Computed values

| formula | symmetry | method | result |
|---|---|---|---|
| WMoTe3Se | P3m1 | r2SCAN+rVV10 | rms atomic displacement of tungsten per Cartesian direction at 0 K 0.029 angstrom; rms atomic displacement of molybdenum per Cartesian direction at 0 K 0.033 angstrom; rms atomic displacement of tellurium per Cartesian direction at 0 K 0.034 angstrom; rms atomic displacement of selenium per Cartesian direction at 0 K 0.037 angstrom |
| iron diarsenide | Pnnm, orthorhombic | r2SCAN meta-GGA | rms atomic displacement of iron per Cartesian direction at 0 K 0.035 angstrom; rms atomic displacement of arsenic per Cartesian direction at 0 K 0.035 angstrom |
| copper zinc silicon selenide | I-42m, tetragonal | r2SCAN meta-GGA | rms atomic displacement of copper per Cartesian direction at 0 K 0.053 angstrom; rms atomic displacement of zinc per Cartesian direction at 0 K 0.049 angstrom; rms atomic displacement of silicon per Cartesian direction at 0 K 0.048 angstrom; rms atomic displacement of selenium per Cartesian direction at 0 K 0.042 angstrom |
| LuPd2Sn | Fm-3m | r2SCAN meta-GGA | rms atomic displacement of lutetium per Cartesian direction at 0 K 0.034 angstrom; rms atomic displacement of palladium per Cartesian direction at 0 K 0.048 angstrom; rms atomic displacement of tin per Cartesian direction at 0 K 0.037 angstrom |
| SrMn3(PO4)3 | Imma, orthorhombic | r2SCAN+U | rms atomic displacement of strontium per Cartesian direction at 0 K 0.043 angstrom; rms atomic displacement of manganese per Cartesian direction at 0 K 0.042 angstrom; rms atomic displacement of phosphorus per Cartesian direction at 0 K 0.040 angstrom; rms atomic displacement of oxygen per Cartesian direction at 0 K 0.058 angstrom |
| Ca6Ni5O15 | P2_1, monoclinic | r2SCAN+U | rms atomic displacement of calcium per Cartesian direction at 0 K 0.049 angstrom; rms atomic displacement of nickel per Cartesian direction at 0 K 0.035 angstrom; rms atomic displacement of oxygen per Cartesian direction at 0 K 0.056 angstrom |
| NiTiO3 | R3c | r2SCAN+U | rms atomic displacement of nickel per Cartesian direction at 0 K 0.039 angstrom; rms atomic displacement of titanium per Cartesian direction at 0 K 0.038 angstrom; rms atomic displacement of oxygen per Cartesian direction at 0 K 0.053 angstrom |
| Rb2MnU3O11 | R-3c, rhombohedral | r2SCAN+U | rms atomic displacement of rubidium per Cartesian direction at 0 K 0.046 angstrom; rms atomic displacement of manganese per Cartesian direction at 0 K 0.046 angstrom; rms atomic displacement of uranium per Cartesian direction at 0 K 0.026 angstrom; rms atomic displacement of oxygen per Cartesian direction at 0 K 0.061 angstrom |